Computed values

Formula & System & Method & Remark & Mean F-Hf ICOHP (added F bonded to 2 Hf, with at least one of those over 0.6 Å above it) [eV] & Mean F-Hf bond order ICOBI (added F bonded to 2 Hf, with at least one of those over 0.6 Å above it) \\
\hline
F-bearing a-HfO$_{2}$ + 3.3 HF(ads)/nm² in a rearranged geometry & 1.20 nm² cell & r2SCAN+rVV10 & a rebuilt layer, which a real surface needn't reach; from a provisional projection; one patch of a glass that a learned potential made & -3.57 & 0.36 \\